Simulation summary

alpha-quartz SiO2 in P3221, Al on Si's site next to C on Si's site, charge -1, atom: C with 4 O at 1.32 to 1.43 Å, part of the defect by HSE06 ΔSCF on r2SCAN geometries (remark: such values missed their lab check) -> core-level C 1s binding-energy shift (relative to C on Si's site at charge 0) -1.45 eV